m-ZrO2, Sr-Cl pair (SrZr–ClO) by HSE06 => pairing energy for Fermi level in the middle of the gap (positive = bound) 1.04 eV, pairing energy for Fermi level at the conduction band minimum (positive = bound) 0.71 eV
rhombohedral LaAlO3 (R-3c, #167), Sr-Sr pair (SrLa–SrLa) by r2SCAN => pairing energy for Sr_La[-] + Sr_La[-] -> (Sr_La-Sr_La)[2-] (positive = bound) -0.12 eV